Calculated properties

Task: estimate the r2SCAN ΔSCF on r2SCAN+rVV10 geometries result for a C atom (bonded to 2 H, O and C) of intact adsorbed EtOH on hydroxylated monoclinic ZrO2(-111), with 4.5 bridging OH per nm² (coverage 0.75 per nm²) (remark: its lab check passed, but had no case like this; a bond of the surface opens).
Answer: E_B(C 1s) (adsorbate-free surface E_vac = 0, calibrated to one experimental line) 291.24 eV

Task: estimate the RPBE//rev-vdW-DF2 result for CH3CCHCCH2* dissociation into CH2CCHCCH2* + H* on ScSi(010) (Sc/Si termination, c < a < b setting).
Answer: E_TS − E_IS, with the adsorbed reactant as initial state 1.08 eV

Q: What does r2SCAN on r2SCAN+rVV10 geometries give for a C atom (bonded to O and 2 C, and to Mo of the surface) of intact adsorbed acetylacetone (enol) on clean Mo(110) (θ = 0.89 nm⁻²)?
A: The ground-state q_Bader(C) is 0.38 e, the Bader charge on C in the core-hole state, including the charge of the hole is -0.65 e and the screening electrons gained by the adsorbate with the core hole (Bader count, which overstates charge transfer) is 0.84.

Q: What does transition-state theory on rev-vdW-DF2//r2SCAN+rVV10 give for tetrakis(dimethylamido)hafnium adsorbed on a full inhibitor layer of butyltrihydroxysilane (bound by Si(nBu)(OH)3 + NH2* → SiC4H11O3* + NH3; 3.4 per nm²), less one molecule per cell, on a-Si3N4 with 4.3 NH2/nm² and 4.3 NH/nm² (1.16 nm² supercell, gas pressure 10 Pa) (remark: not checked against measurements; one patch of a glass that a learned potential made; the reference layer relaxed to a lower form; the slab has a lower form; with estimated vibrations)?
A: The log₁₀ of the equilibrium fractional surface coverage of the undissociated molecule at 250 °C, reactions excluded is -4.6.

Q: What does LAK give for cubic Ga12 Pt1 Y4 (space group No. 229) (DFT-r2SCAN optimised crystal structure)?
A: The specific Sharvin conductance, (001) plane is 0.267 ×10¹⁵ S/m², the specific Sharvin conductance, (110) plane is 0.266 ×10¹⁵ S/m² and the specific Sharvin conductance, (111) plane is 0.272 ×10¹⁵ S/m².

Q: What does RPBE//rev-vdW-DF2 give for IrCp(CO)2 adsorbed on Si-terminated IrSi(011) (axes b < a < c) (remark: the same calculation in rev-vdW-DF2 missed its lab check)?
A: The adsorption energy (negative values indicate binding) is -0.33 eV and the formation energy referenced to solid Ir and gas-phase CH4, H2O and H2 is 10.36 eV.

Q: What does hybrid DFT (HSE06) give for a Ga atom occupying a Hf lattice site in monoclinic HZO (space group No. 7) (net spin moment: 1 μB for charge 0, 0 μB for charge -1) (remark: the same atoms are lower as another defect; such values missed their lab check)?
A: The effective vibrational quantum ħΩ at charge 0 along the generalized coordinate Q between charge states 0 and -1 is 28 meV, the Franck–Condon shift d_FC in charge state -1, from the geometry of charge state 0 is 1.40 eV, the Huang–Rhys factor in charge state -1, starting from the geometry of charge state 0 is 38, the effective vibrational quantum ħΩ at charge -1 along the generalized coordinate Q between charge states 0 and -1 is 32 meV and the spectral width of the emission at T = 0 K (e⁻ capture, initial q = 0) is 0.56 eV.

Task: estimate the LAK on r2SCAN geometries result for an O atom (neighbours Ga at 1.82 Å (which has 4 O), In at 2.16 Å (5 O), In at 2.19 Å (6 O); 3.47 Å from the defect) at an O vacancy holding one H (charge +1; as H on metal; the missing O was bonded to 1 In, 1 Ga and 1 Zn; nearest metals In at 2.1 Å, Zn at 2.4 Å, Ga at 3.3 Å, In at 3.5 Å and Zn at 3.7 Å) in amorphous InGaZnO4 of low density (5.24 g/cm³) (remark: such values missed their lab check; a learned potential made the glass; includes a lasting rearrangement of the glass; the sign means little, as η is near 1).
Answer: ¹⁷O NMR quadrupolar coupling parameter C_Q -4.05 MHz and η (EFG) 0.92

Task: estimate the transition-state theory on ωB97M-V//r2SCAN+rVV10 result for the reaction O-H* + Hf(MeCp)2Me(OMe) → O-Hf(MeCp)2(OMe)* + CH4 (Hf(MeCp)2Me(OMe) = methoxo(methyl)bis(methylcyclopentadienyl)hafnium) on amorphous Al2O3 surface bearing 7.2 OH groups per nm² (2.22 nm² supercell, gas pressure 10 Pa) (remark: r2SCAN+rVV10 missed its lab check on sticking probabilities; one patch of a glass that a learned potential made; the slab has a lower form).
Answer: log10(k_−1/s⁻¹) for the reverse step at 250 °C -9.2 and log10 of the probability of reaction per gas-surface collision at 250 °C -2.3

Q: What does PBEsol ΔSCF on r2SCAN+rVV10 geometries give for a surface Ru atom (bonded to 9 Ru, and to N and Ti of the adsorbate; 0.1 Å above the adsorbate-free surface's top heavy atom; one of 2 alike) beside the adsorbed product of the step Ti(NMe2)3* → Ti(NMe2)2* + NMe2* (earlier: Ti(NMe2)4 dissociates at its bond to NMe2) on clean Ru(0001) (θ = 0.99 nm⁻²) (remark: its lab check passed, but had no case like this; the product may have lower forms)?
A: The binding energy of the Ru 3d5/2 photoemission line (zero at the Fermi level, calibrated using one measured line) is 279.83 eV and the Ru 3d5/2 chemical shift referenced to the substrate's own Ru 3d5/2 line is -0.17 eV.

Q: What does r2SCAN+rVV10 give for the etch step *YF3 + HCl(g) → *YF3-Cl + H (on 1 O) (HCl splitting its H-Cl bond) on fluorinated bixbyite Y2O3(111), with 9.3 F per nm² (1.94 nm² cell) (remark: the surface has many forms, and lower ones may exist)?
A: The difference in zero-point vibrational energy between the product and the separated reactants is 0.16 eV.

Q: What does rev-vdW-DF2 give for the dissociation of adsorbed CH3CNH into adsorbed CH2CNH and H on Rh(111) (remark: not checked against measurements)?
A: The energy of reaction with all species adsorbed separately is 0.15 eV.

Task: estimate the r2SCAN+rVV10 result for the reaction Si-O + HF → Si-F + H-O of one molecule with one Si-O bond in amorphous SiOC (9 at.% C, no H, modeled as Si42C10O64) (at the top of the barrier, where Si bonded to 3 O and 1 C is attacked and O bonded to 2 Si (bond angle 125°) leaves, for one 1.7 Å bond chosen for a low TS) (remark: the glass is a bond-switching model).
Answer: magnitude of the imaginary frequency with all other glass atoms fixed 428 cm^-1, Si–O distance (attacked atom to leaving atom) 1.87 angstrom, distance between the attacked Si and the F of the molecule 2.05 angstrom, d(F_molecule–H_transferred) 1.11 angstrom and distance between the leaving O and the transferred H 1.24 angstrom

Task: estimate the r2SCAN ΔSCF on r2SCAN+rVV10 geometries result for an O atom (in H3OSi; bonded to H and Si; accepting an H bond from O, donating an H bond to O) of the adsorbed product of the step O-SiH2I* + H2O → O-SiH2(OH)* + HI (earlier: SiH2I2 binds at O-H and loses I as HI) on amorphous SiO2 bearing 4.1 OH groups per square nanometer (θ = 0.69 nm⁻²) (remark: its lab check passed, but had no case like this; one small patch, and a learned potential made the glass; the surface is metastable, as it has a lower form; the product may have lower forms).
Answer: E_B(O 1s) (adsorbate-free surface E_vac = 0, calibrated to one experimental line) 538.38 eV, O 1s chemical shift referenced to the substrate's own O 1s line 0.17 eV, ΔBE_initial(O 1s) vs. substrate peak -0.23 eV and final-state contribution to the O 1s core-level shift relative to the substrate peak 0.40 eV

Task: estimate the ωB97X-D3(BJ) result for gaseous GaCl(NH2)⁺ (singlet, cation of: amidochlorogallium).
Answer: distance between Ga and Cl 2.021 angstrom, distance between Ga and N 1.738 angstrom and Cl–Ga–N valence angle 180 deg

Task: estimate the RPBE on r2SCAN geometries result for the N primary knock-on atom (PKA) in hexagonal aluminum nitride (space group No. 186) (wurtzite, PKA bonded to 4 Al, 192-atom supercell at 0 K, recoil direction [0.45 -1 0.55 0.56], 32° from the direction to a bonded neighbor, impact parameter 1.0 Å with the Al atom 1.6 Å ahead, single trajectory at a PKA energy of 22.6 eV) (remark: not checked against measurements).
Answer: total formation energy of the relaxed residual defects 9.09 eV

Task: estimate the ωB97X-D3(BJ) result for the transition state for the gas-phase protolysis reaction SiHCl3 + HN(CH3)2 → SiCl3N(CH3)2 + H2 (reaction path with 2S+1 = 1).
Answer: magnitude of the imaginary vibrational frequency 1484 cm^-1, Si···H separation in the additional bonding contact between the reactants 1.86 angstrom, Mayer bond order of the additional Si–H bond between the two reactants 0.21 and Hirshfeld charge of the first reactant fragment -0.17 e

Task: estimate the hybrid DFT (HSE06) result for a C atom (bonded to 4 Si at 1.78 to 1.87 Å; 2.7 Å from the defect's centre; 1.6 Å into the 4H-SiC from the interface at the Si face (0001) of 4H-SiC) at interstitial H (charge -1; 0.6 Å into the amorphous SiO2 from the interface at the Si face (0001) of 4H-SiC) in a stack of SiO2 on the polar faces of 4H-SiC (remark: one small model of the interface).
Answer: IAO-derived net atomic charge q(C) in the ground state -1.09 e

Q: What does RPBE//rev-vdW-DF2 give for the reaction COOH* → CO2* + H* on Si-terminated Mo5Si3(110)?
A: The E_TS − E_IS, with the adsorbed reactant as initial state is 0.93 eV.

Task: estimate the ωB97M-V//PBE0-D3(BJ) result for the gas-phase reaction SnH3(NEt2) → SnH4 + EtN=CHMe (remark: not checked against measurements).
Answer: ΔH‡_298K for a single step 247.5 kJ/mol, Gibbs free energy of activation at 298 K and 1 bar (one step) 250 kJ/mol, Gibbs free energy of activation at 500 K and 1 bar (one step) 250 kJ/mol and Gibbs free energy of activation at 700 K and 1 bar (one step) 250 kJ/mol

Task: estimate the r2SCAN+rVV10//rev-vdW-DF2 result for SiH2N(CH3)2* → N(CH3)2* + SiH2* on the Si-terminated C49-TiSi2(021) surface (a < c < b) (remark: not checked against measurements).
Answer: energy of reaction with all species adsorbed separately -0.40 eV

Q: What does harmonic transition-state theory on rev-vdW-DF2 give for Al(N(CH3)2)I2* → AlI2* + N(CH3)2* over the Al/Sc-terminated Al3Sc (111) surface (remark: this method missed its lab check on barriers)?
A: The log10 k_fwd (s⁻¹) at 200 °C is 4.2, the log10 k_fwd (s⁻¹) at 300 °C is 5.8, the log10 k_fwd (s⁻¹) at 400 °C is 7.0, the log₁₀(k_−1/s⁻¹), reverse step, per site with θ = 1 for each reacting adsorbate, T = 300 °C is 9.4 and the log10 of the reactive sticking coefficient at 300 °C is 0.0.

Task: estimate the transition-state theory on PBE0-D3(BJ) result for the gas-phase reaction B(tBu)Cl2 → BHCl2 + Me2C=CH2 (remark: not checked against measurements).
Answer: log10(k∞/s⁻¹) at 200 °C -5.4, log10(k∞/s⁻¹) at 300 °C -2.3 and log10(k∞/s⁻¹) at 400 °C -0.1

Task: estimate the CCSD(T)//ωB97X-D3(BJ) result for fragmentation of a free GeO molecule into atomic germanium and the O⁻ anion upon electron capture (remark: not checked against measurements; an atom's spin-orbit lowering may be too small).
Answer: 0 K thermochemical threshold energy 5.40 eV

Q: What does PBE0-D3(BJ) give for gaseous LaCp3(NCMe) (NCMe: acetonitrile)?
A: The molecular dipole moment is 7.42 D, the HOMO level is -5.46 eV, the theoretical E_gap (HOMO-LUMO) is 4.62 eV, the vibrational zero-point energy is 779.4 kJ/mol, the standard molar entropy S°_m(298 K) is 612 J/(mol K) and the ω of the strongest IR band (harmonic) is 774 cm^-1.

Task: estimate the HSE06 on r2SCAN geometries result for an O atom (bonded to 1 Ga and 3 Zn; 2.97 Å from the defect) at an O vacancy (charge 0; the missing O was bonded to 2 In and 2 Zn; nearest metals Zn at 1.6 Å, Zn at 1.7 Å, In at 1.9 Å, In at 2.6 Å and Ga at 3.4 Å) in In-Ga-Zn oxide (amorphous, 2:1:2 metal atomic ratio) (remark: such values missed their lab check; a learned potential made the glass).
Answer: ¹⁷O NMR quadrupolar coupling parameter C_Q 2.39 MHz

Q: What does rev-vdW-DF2 give for the reaction Ti(CH3CH(CH3)O)(CH3C(CH3)O)* → Ti(CH3CH(CH3)O)* + CH3C(CH3)O* on Al-terminated γ-TiAl(110) (remark: this method puts whole depositions too far uphill)?
A: The energy of reaction with all species adsorbed separately is 0.66 eV.

Q: What does LAK ΔSCF on r2SCAN geometries give for an O atom (neighbours Zn at 1.94 Å (which has 4 O), Zn at 2.10 Å (5 O), In at 2.13 Å (4 O), In at 2.18 Å (5 O); 2.85 Å from the defect) at interstitial H (charge -1; as H on metal; nearest metals In at 1.9 Å, Zn at 1.9 Å, Zn at 3.0 Å, In at 3.1 Å and In at 3.3 Å) in amorphous In-Ga-Zn oxide (In:Ga:Zn = 5:1:6) (remark: not checked against measurements; a learned potential made the glass; usually not the lowest form at this charge; without the cell's charged background, about 0.2 eV higher per unit of positive charge)?
A: The O 1s XPS binding energy shift vs. the mean over O atoms in the defect-free film is -0.37 eV.

Task: estimate the rev-vdW-DF2//r2SCAN+rVV10 result for the reaction Ru(tmm)(CO)3 → Ru(tmm)(CO)2* + CO (Ru(tmm)(CO)3 = tricarbonyl(trimethylenemethane)ruthenium) at a full inhibitor layer of butylphosphonic acid (bound by BuPO3H2 + OH* → PC4H10O3* + H2O; 3.4 per nm²), less one molecule per cell, on amorphous TiO2 surface bearing 4.1 OH groups per nm² (1.46 nm² surface unit cell) (remark: not checked against measurements; one patch of a glass that a learned potential made; the reference layer relaxed to a lower form).
Answer: energy change of reaction from isolated reactants to adsorbed products 2.10 eV and overall energy change of reaction from isolated reactants to isolated products 2.22 eV

Task: estimate the hybrid DFT (HSE06) result for free-standing monolayer PdSe2 (pentagonal).
Answer: theoretical E_gap 2.21 eV

Q: What does DFT (r2SCAN) give for a Zn atom (neighbours O at 1.89 and 1.90 Å; nearest metal Zn at 2.63 Å; 1.75 Å from the defect) with the most spin in its sphere at an O vacancy holding one H (charge 0; as H on metal; the missing O was bonded to 1 Ga and 3 Zn; nearest metals Zn at 1.6 Å, Zn at 1.7 Å, Zn at 1.8 Å, Zn at 3.5 Å and Zn at 3.5 Å) in In-Ga-Zn oxide (amorphous, 1:3:6 metal atomic ratio) (remark: a learned potential made the glass; this form is never the stable one in HSE06)?
A: The s contribution to the local spin moment in the PAW sphere is 0.099 electrons, the p-projected spin density integrated over the atomic PAW sphere is 0.071 electrons and the on-site d spin population (PAW sphere) is 0.004 electrons.

Q: What does r2SCAN-D4//ωB97X-D3(BJ) give for the gas-phase dissociative ionization e⁻ + TiCl4(PMe3) → TiCl4⁺ + PMe3 + 2 e⁻ (remark: not checked against measurements)?
A: The 0 K thermochemical threshold energy is 11.94 eV.